| compound | symmetry | theory | ionization potential [eV] |
|---|---|---|---|
| YSbO$_3$(0001) surface | R$\bar{3}$ | r²SCAN | 5.38 |
| Ca$_2$HgGe(111) surface | Fm$\bar{3}$m | r²SCAN | 2.91 |